Calculated properties

freestanding (100)-oriented HfO₂ thin film 6 cation layers thick, cut from the ferroelectric orthorhombic Pca2_1 phase, polar axis c, with 3 H2O taken up on each face per 25 Å² cell
functional: r²SCAN+rVV10
remark: not checked against measurements
tensile (+) or compressive (−) surface stress along the cell's 5.01 Å axis: -0.17 N/m
surface stress perpendicular to the 5.01 Å cell edge (tensile positive): -2.03 N/m
absolute in-plane shear surface stress parallel to the 5.01 Å cell edge: 0.35 N/m